DFT results

r2SCAN predicts that monoclinic Ti3LiO6 (Cm, no. 8) has a D(E) averaged from about 0.2 eV below to about 0.2 eV above E_F of 0.341 states/eV per atom, a spin polarization ratio near the Fermi energy of 94.66 % and a largest local magnetic moment (spin contribution) of 0.397 μ_B.

In the lab, unstrained ZnO (P63mc) shows a hole mass of 0.59 m_e (overall value). HSE06 predicts that rock salt ZnO (Fm-3m, no. 225) (-0.5% uniaxial strain along [111]) (remark: doubtful) has a hole effective mass m_h* harmonically averaged over directions of 0.739 mₑ.

r2SCAN predicts that AuSnBi (P3m1) has a D(E) averaged from about 0.2 eV below to about 0.2 eV above E_F of 0.435 states/eV per atom and an average v_F of 11.53 10⁵ m/s.

r2SCAN gives tetragonal Cu8Ge (I4/mmm, no. 139) (+1% biaxial strain in the (001) plane) a D(E) averaged from about 0.2 eV below to about 0.2 eV above E_F of 0.284 states/eV per atom, an E_strain of 0.929 meV atom⁻¹ and an average of the two in-plane principal stresses (tension taken as positive) of 1.302 GPa.

PBEsol gives CuCoSnTe4 (Imma) a computed E_gap of 0.00 eV.

HLE17 gives RbAlSbH (P63mc) an electron effective mass of 0.16 mₑ.

LDA predicts that tetragonal GaAuTe2 (I-42d, no. 122) has a Voigt–Reuss–Hill shear modulus of 18.69 GPa, a Hill Young's modulus E_H of 50.89 GPa, an elastic stiffness constant C11 of 78.14 GPa, an elastic stiffness constant C12 of 55.30 GPa, an elastic stiffness constant C13 of 52.83 GPa and an elastic stiffness constant C33 of 72.71 GPa.

LDA gives monoclinic ordered SnS0.25Se0.75 (C2/m, no. 12) (-2.4% uniaxial strain along [001], other dimensions held) an E_strain of 4.883 meV atom⁻¹ and a uniaxial stress σ (positive in tension) of -2.617 GPa.

HSE06 gives monoclinic ZnSn4PbSe6 (P2/m, no. 10) a computed E_gap of 0.00 eV.

HSE06 gives AgPO3 (R-3) (on the lattice of AgVO3) a computed direct gap E_g,dir of 1.952 eV.

WC predicts that tetragonal Pt2NbLi (P4/mmm, no. 123) (-1% biaxial strain in the (001) plane) (remark: doubtful) has an average v_F of 5.602 10⁵ m/s.

r2SCAN predicts that tetragonal PbInTe2 (P4/mmm, no. 123) (on the lattice of InGeTe2) has a nearest-neighbor distance averaged over all atoms of 3.052 angstrom and a Pb-site bond length averaged over the 6 nearest neighbours of 3.053 angstrom.

PET-OMAD-S (machine-learned potential) predicts that monoclinic SnPt4Zr4GeSi2 (Pm, no. 6) (+2.4% uniaxial strain along [001]) has an E_strain of 5.628 meV atom⁻¹ and a uniaxial stress σ (positive in tension) of 3.871 GPa.

HSE06 gives calcite-type GaBO3 (R-3c, no. 167) (on the lattice of IrBO3) a computed E_gap of 5.35 eV.

SevenNet-l3i5 (machine-learned potential) predicts that rhombohedral ZrVCN (R3m, no. 160) (-1% uniaxial strain along [0001]) has an E_strain of 1.209 meV atom⁻¹ and a uniaxial stress σ (positive in tension) of -3.655 GPa.

PBEsol predicts that trigonal ZnCd5S4Te2 (P3m1, no. 156) has a bulk modulus K of 53 GPa.